Calculated properties

formula & case & functional & remark & segregation energy from an interstitial site in bulk NiSi (negative if bound) (most stable site) [eV] \\
\hline
carbon interstitial impurity at the (101) twin interface in MnP-type NiSi & one impurity atom per 1.01 nm² & r2SCAN & not checked against measurements & -1.35 \\